Simulation summary

At the r2SCAN+rVV10 level, Pt substituting for Sn in Cu3Sn (space group P63/mmc) (1 in 6) (remark: doubtful) shows a substitutional energy of -0.33 eV.
At the hybrid DFT (HSE06) level, In incorporated on the Pd sublattice (In_Pd) in L11 AgPd (space group R-3m) (1 in 16) (remark: doubtful) shows a substitutional energy of -1.31 eV.
According to r2SCAN+SOC, Se incorporated on the As sublattice (Se_As) in Sc₄PAsSb₂ (space group P2/m) (1 in 4) (remark: doubtful: it includes the strain energy of another functional's geometry) has a substitutional energy of -0.80 eV.
According to DFT (PBEsol), Ir incorporated on the Ru sublattice (Ir_Ru) in filled skutterudite Ru₄LaAs₁₂ (space group Im-3) (1 in 8) has a substitutional energy of -0.76 eV.
According to MS-PBEl, Li incorporated on the Na sublattice (Li_Na) (site 4 of 4) in MgNa₄Ge₂Se₆ (space group C2) (1 in 8) (remark: doubtful: it includes the strain energy of another functional's geometry) has a substitutional energy of 0.13 eV.
According to hybrid DFT (HSE06), Si incorporated on the Ga sublattice (Si_Ga) (site 2 of 3) in Al₃Ga₄CuLa₂ (space group C222) (1 in 12) has a substitutional energy of 0.66 eV.
According to r2SCAN+SOC, Au incorporated on the Mg sublattice (Au_Mg) (site 4 of 5) in GaIn₃Mg₁₂ (space group P4/mmm) (1 in 48) (remark: doubtful: it includes the strain energy of another functional's geometry) has a substitutional energy of -0.78 eV.
At the hybrid DFT (HSE06) level, Sb incorporated on the Ge sublattice (Sb_Ge) (site 2 of 4) in Nb₃Sc₂Ge₃ (space group Amm2) (1 in 12) shows a substitutional energy of 0.45 eV.
At the r2SCAN+SOC level, Ba incorporated on the Sr sublattice (Ba_Sr) in Ga₅Pd₂Sr (space group Immm) (1 in 4) (remark: doubtful: it includes the strain energy of another functional's geometry) shows a substitutional energy of 0.00 eV.
According to DFT (PBEsol), Sn substituting for Pb (site 3 of 3) in Pb3Cd4S5Se2 (space group P1) (1 in 6) has a substitutional energy of 0.18 eV.
At the hybrid DFT (HSE06) level, La substituting for Ca in BaCaZnSe3 (space group Cmcm) (1 in 6) shows a substitutional energy of 0.41 eV.
At the PET-OMat-S (machine-learned potential) level, S incorporated on the Se sublattice (S_Se) (site 3 of 3) in MoNbSe₃Te (space group P-3m1) (1 in 18) (remark: doubtful: it includes the strain energy of another functional's geometry) shows a substitutional energy of -0.18 eV.
According to BEEF-vdW, Se substituting for P in In3N2P (space group Cc) (1 in 6) (remark: doubtful: it includes the strain energy of another functional's geometry) has a substitutional energy of -0.39 eV.
At the hybrid DFT (HSE06) level, Ga incorporated on the Cd sublattice (Ga_Cd) (site 1 of 4) in Cd₄Mg₃Se₂Te₅ (space group P1) (1 in 8) (remark: doubtful: it includes the strain energy of another functional's geometry) shows a substitutional energy of 1.30 eV.
According to DFT-LDA, Zn incorporated on the Al sublattice (Zn_Al) in B2 AlCo (space group Pm-3m) (1 in 16) (remark: doubtful: it includes the strain energy of another functional's geometry) has a substitutional energy of 1.07 eV.
According to SevenNet-l3i5 (machine-learned potential), Ag substituting for Pt (site 4 of 5) in RuPt12Pd3 (space group P4/mmm) (1 in 24) has a substitutional energy of 0.50 eV.
At the hybrid DFT (HSE06) level, O incorporated on the Se sublattice (O_Se) in alpha-GeSe (space group Pnma) (1 in 16) (remark: doubtful: it includes the strain energy of another functional's geometry) shows a substitutional energy of -1.05 eV.
At the PET-MAD-S 1.6 (machine-learned potential) level, As substituting for N (site 4 of 8) in Y3Sc5N8 (space group Cm) (1 in 16) shows a substitutional energy of 3.72 eV.
According to hybrid DFT (HSE06), Al incorporated on the Zn sublattice (Al_Zn) (site 1 of 2) in Zn₆Cr (space group I4/mmm) (1 in 24) (remark: doubtful: it includes the strain energy of another functional's geometry) has a substitutional energy of -0.01 eV.
At the hybrid DFT (HSE06) level, Pt substituting for Fe in FeIr7 (space group I4/mmm) (1 in 4) (remark: doubtful: it includes the strain energy of another functional's geometry) shows a substitutional energy of 1.45 eV.
At the DFT (PBEsol) level, Ge incorporated on the Sb sublattice (Ge_Sb) (6-fold site) in InSb-IV (space group Cmcm) (1 in 12) (remark: doubtful) shows a substitutional energy of 0.53 eV.
According to r2SCAN+SOC, Nb substituting for Cr (14-fold site) in Cr (space group Pm-3n) (1 in 32) (remark: doubtful: it includes the strain energy of another functional's geometry) has a substitutional energy of 0.78 eV.
At the hybrid DFT (HSE06) level, Zn incorporated on the Sc sublattice (Zn_Sc) in wolframite-type TaScO₄ (1 in 4) shows a substitutional energy of 8.85 eV.
According to rSCAN, O incorporated on the N sublattice (O_N) in SnCaN₂ (space group I-42d) (1 in 16) (remark: doubtful: it includes the strain energy of another functional's geometry) has a substitutional energy of -2.04 eV.
According to DFT (PBEsol), Ni incorporated on the Al sublattice (Ni_Al) (5-fold site) in Al₃Zn₄MgCa₂ (space group C222) (1 in 9) (remark: doubtful) has a substitutional energy of 0.45 eV.
At the DFT (PBEsol) level, N incorporated on the O sublattice (N_O) (5-fold site) in Cu₂La₂O₅ (space group Cm) (1 in 20) shows a substitutional energy of 3.84 eV.
According to DFT (PBEsol), N incorporated on the C sublattice (N_C) (site 1 of 3) in Ge₂Si₃C₃ (space group Pm) (1 in 12) has a substitutional energy of 0.01 eV.
According to vdW-DF2, Ba incorporated on the Cs sublattice (Ba_Cs) in AuCsH₃ (space group I4/mmm) (1 in 6) (remark: doubtful: it includes the strain energy of another functional's geometry) has a substitutional energy of 0.32 eV.
At the PBEsol+D3(BJ) level, P incorporated on the Se sublattice (P_Se) (next to 1 Cd and 3 Mg) in ZnCdMgSe₃ (space group P3m1) (1 in 12) (remark: doubtful: it includes the strain energy of another functional's geometry) shows a substitutional energy of 2.63 eV.
At the DFT-LDA level, Te incorporated on the Sb sublattice (Te_Sb) (site 2 of 2) in AlIn₃As₂Sb₂ (space group P3m1) (1 in 8) (remark: doubtful: it includes the strain energy of another functional's geometry) shows a substitutional energy of 0.02 eV.
According to hybrid DFT (HSE06), S substituting for P in Zn2Sn2PAs3 (space group C2) (1 in 4) (remark: doubtful: it includes the strain energy of another functional's geometry) has a substitutional energy of 0.38 eV.
According to PET-OMat-S (machine-learned potential), Fe substituting for Co in YCoGa5 (space group P4/mmm) (1 in 4) has a substitutional energy of 0.37 eV.